{"compound": "α-cristobalite SiO₂(101) with a surface OCH₃ density of 4.9 nm⁻²", "system": "Ga atom (in C2H6Ga; bonded to 2 C, and to O of the surface) of reacted GaMe3 (split into C2H6Ga (on O) and C2H6 (with CH3 from the slab, with no bond to the surface)), coverage 0.61 × 10¹⁴ cm⁻²", "method": "r²SCAN ΔSCF on r²SCAN+rVV10 geometries", "remark": "its lab check passed, but had no case like this; its calibration, in a metal, may not carry over; other products may be lower", "core-level Ga 2p3/2 binding energy (from the vacuum level of the adsorbate-free surface, calibrated to one measured line) [eV]": 1121.91}
{"compound": "bare GaN(10-10)", "system": "surface Ga atom (bonded to 3 N, and to Cl of the adsorbate; 0.2 Å below the adsorbate-free surface's top heavy atom) beside intact adsorbed Cl2, coverage 1.01 per nm²", "method": "r²SCAN ΔSCF on r²SCAN+rVV10 geometries", "remark": "its lab check passed, but had no case like this; its calibration, in a metal, may not carry over; at best metastable, as a reacted form is lower", "core-level Ga 2p3/2 binding energy (from the vacuum level of the adsorbate-free surface, calibrated to one measured line) [eV]": 1122.24}